Computed values

supported Ir_5 cluster on 1L PtSe₂ (1T polytype), best structure from the search, no reaction with the substrate
functional: DFT (PBEsol)
remark: the same calculation in r2SCAN+rVV10 missed its lab check; rests on an intact structure that is metastable against reacting with the surface
energy released per atom when isolated adatoms aggregate into the cluster (positive if exothermic): 1.91 eV
adatom detachment energy (one atom, final state an isolated adatom): 2.42 eV
energy per atom above the bulk-metal reference: 2.70 eV
Eb = (E_slab + n E_atom − E_cluster/slab)/n: 5.68 eV
E_frag (3 + 2 atoms, fragments adsorbed): 4.20 eV

α-cristobalite SiO₂(101) with 4.9 Q³ silanols/nm², surface Si atom (bonded to 3 O, and to S of the adsorbate; 1.8 Å below the adsorbate-free surface's top heavy atom) beside the adsorbed product of the step OH* + EtSH → SEt* + H2O, θ = 0.61 nm⁻²
functional: r²SCAN+rVV10
remark: the product may have lower forms
minimum Si–O bond length: 1.61 angstrom
d_max(Si–O): 1.62 angstrom
Si–S(ads) bond length: 2.12 angstrom

aqueous reaction of water with the SiGe model cluster GeH(SiH₃)F-SiH₃ that breaks the Ge–Si bond, pure water, 3 explicit water molecules added, via the associative pathway
functional: PBE0-D3(BJ)/SMD//B3LYP-D4
remark: this method missed its lab check
ΔG(separated reactants → reactant complex) at 25 °C: 22.0 kJ mol⁻¹
relative Gibbs energy of intermediate 1 (adduct, 25 °C, separated reactants = 0): 17.7 kJ mol⁻¹
ΔG(TS2, Ge–Si cleavage + H transfer) vs. separated reactants at 25 °C: 154.5 kJ mol⁻¹
G_rel of intermediate 2 after bond scission and attachment of a new group to the center (25 °C, reference: separated reactants): 151.3 kJ mol⁻¹
Gibbs free energy of TS3 (2 H transfers) relative to the separated reactants at 25 °C: 147.8 kJ mol⁻¹
G(product complex) − G(separated reactants) at 25 °C: 7.8 kJ mol⁻¹

Si–O bond scission in Si(CH₃)(OH)₂–OSiH₃ (low-k SiCOH cluster model) by HF together with H₃O⁺ in water, 3 more waters included explicitly, 1 mol dm⁻³ etchant with its components already associated, proceeds associatively, not by the lowest path found
functional: DLPNO-CCSD(T)/CBS//B3LYP-D4 plus ωB97M-V/SMD solvation
remark: this method missed its lab check
Gibbs energy of activation at 25 °C taken as the largest increase from the reactants or any preceding minimum: 71.8 kJ mol⁻¹

monoclinic HfO₂(1̄11) fluorinated to 18.3 F atoms/nm², O atom (bonded to H and C; donating an H bond to F) of intact adsorbed acetic acid, θ = 0.76 nm⁻²
functional: PBEsol ΔSCF on r²SCAN+rVV10 geometries
remark: not checked against measurements; the surface is metastable, as it has a lower form; a bond of the surface opens
change in oxygen 1s binding energy from that of oxygen bonded to hydrogen and carbon in AcOH vapor: 0.41 eV

interstitial H atom near the interface of a SiO₂ layer on Si(110), 0.1 Å into Si from interface 2, 2 Si bonds at q = +1, 1 Si bonds at q = -1
functional: HSE06 hybrid DFT
remark: one site in one model; a metastable level; its depth differs with its charge; this method missed its lab check
ε(+1/0) − E_VBM, Si: 0.95 eV
(+1/0) charge transition level below the CBM of Si: 0.18 eV
(+1/0) charge transition level above the VBM of amorphous SiO₂: 4.55 eV
(+1/0) charge transition level below the CBM of amorphous SiO₂: 2.92 eV

gas-phase reaction GaEtCl2 → GaHCl2 + C2H4
functional: transition-state theory on PBE0-D3(BJ)
remark: not checked against measurements
log10 of the high-pressure-limit rate constant in s⁻¹ at 200 °C: -9.3
log10 of the high-pressure-limit rate constant in s⁻¹ at 300 °C: -5.5
log10 of the high-pressure-limit rate constant in s⁻¹ at 400 °C: -2.7

YPtAl [Pnma, #62], r2SCAN-optimized geometry with lattice parameters b < a < c
functional: r²SCAN + Boltzmann transport with a constant relaxation time
remark: this method missed its lab check on Hall coefficients for a constant mean free path; the mean Hall coefficient's sign depends on the scattering that is assumed
ordinary low-field Hall coefficient RH for B ∥ a at 295 K (negative for electrons): 4.24 ×10⁻¹⁰ m³/C
initial slope dρ_H/dB of the ordinary Hall resistivity for B ∥ b at 295 K (negative if electron-like): -2.95 ×10⁻¹⁰ m³/C
low-field ordinary Hall coeff. (295 K, B ∥ c, n-type negative): 4.22 ×10⁻¹⁰ m³/C
295 K ordinary Hall coeff. (low field, avg. over directions, − for electrons, + for holes): 1.84 ×10⁻¹⁰ m³/C

zinc-blende gallium phosphide, defect pair of a vacant P site and a vacant Ga site (Va_{P}–Va_{Ga}), charge -3, spin 1/2, about Cs symmetry, nucleus: Ga with 4 P at 2.35 to 2.37 Å, 3.95 Å from the atom with the most spin, mean of 2 alike
functional: r²SCAN on HSE06 geometries
remark: the isotropic part lacks core polarization; in a test radical the isotropic part was over 25% off the all-electron value
isotropic hf interaction constant a of ⁶⁹Ga: 148 MHz
⁶⁹Ga anisotropic hyperfine parameter b (A∥ = a + 2b): 5.77 MHz

gaseous RuBr2
functional: ωB97M-V//PBE0-D3(BJ)
remark: spin-orbit coupling is treated only roughly
ground-state spin multiplicity: 5

dissociation of adsorbed NH₃ into adsorbed NH₂ and H on F-precovered Ir(111) (13.6 F atoms per nm²), 1.03 nm² surface supercell
functional: harmonic transition-state theory on rev-vdW-DF2
remark: this method missed its lab check on clean surfaces' barriers; any barrier to entering the layer is left out
log10(reaction probability per collision from the gas) at 300 °C, site blocking by the layer ignored: 0.0

surface reaction CH₂NC_ads → CHNC_ads + H_ads on single-crystal Mo(111)
functional: optB88-vdW//rev-vdW-DF2
remark: the same calculation in rev-vdW-DF2 missed its lab check
transition-state energy relative to the adsorbed reactant: 0.44 eV

amorphous InGaZnO4, O atom (bonded to 3 In and 2 Ga; 2.80 Å from the defect) at an O vacancy holding one H (charge -1; as H on metal; the missing O was bonded to 2 In, 1 Ga and 1 Zn; nearest metals In at 2.1 Å, Ga at 2.1 Å, Zn at 2.2 Å, In at 2.3 Å and Zn at 3.3 Å)
functional: LAK on r²SCAN geometries
remark: such values missed their lab check; a learned potential made the glass; it may ionize in a larger cell; metals trap two of the electrons, and in HSE06 such forms are almost never as stable as charge +1
oxygen-17 quadrupolar coupling C_Q: -2.65 MHz

gas-phase dissociative electron attachment e⁻ + HfCl2(NEt2) → HfCl(NEt2) + Cl⁻
functional: r²SCAN-D4//ωB97X-D3(BJ)
remark: not checked against measurements; the spin-orbit correction may lower a closed shell slightly too much
0 K thermochemical limit for the reaction: 1.90 eV

WF₆(a) → WF₅(a) + F(a) on the Si-terminated (112) face of the tetragonal polymorph of WSi₂
functional: RPBE//rev-vdW-DF2
remark: this method puts whole depositions too far uphill
surface reaction energy ΔE, each adsorbate in its own cell: -1.07 eV

β-Si₃N₄(0001) functionalized with NH₂ at 6.0/nm² and NH at 6.0/nm², gain peak (mostly the N-H stretch of weakly hydrogen-bonded NH bonded to two Si) in the infrared difference spectrum (after less before, reacting groups only, field normal to the surface, 20 cm-1 line width) of the step N-H* + Si(nPr)Cl3 → N-Si(nPr)Cl2* + HCl, 1.5 nm² supercell
functional: r²SCAN+rVV10
remark: such values missed their lab check in r2SCAN+rVV10; the product may have lower forms
harmonic wavenumber: 3461 cm^-1